DFT results

Q: What does HSE06 give for V_O near the a-HfO2/a-Al2O3 interface (mixed Al/Hf coordination (2 Al, 1 Hf), 0.9 Å inside a-Al2O3 from interface 1) (remark: one site in one model; a lower structure may be missing; this method missed its lab check)?
A: The Et − Ev (+2/0), a-HfO2 is 3.66 eV, the EC − Et (+2/0, a-HfO2) is 1.89 eV, the Et − Ev (+2/0), a-Al2O3 is 3.78 eV and the EC − Et (+2/0, a-Al2O3) is 1.66 eV.

Q: What does HISS give for oxygen-vacancy–nitrogen complex near the interface of an amorphous HfO2 film on amorphous SiO2 (a-HfO2 side of interface 1, d = 2.0 Å) (remark: one site in one model; the passivant doesn't stay bonded at the defect; the defect moves or rebonds away from this site; a nearby site is lower; a lower state of another sort isn't counted; includes a wider rearrangement of the stack; an unsure charge correction; the same calculation in HSE06 missed its lab check)?
A: The Et − Ev (+5/+4), a-HfO2 is 1.20 eV.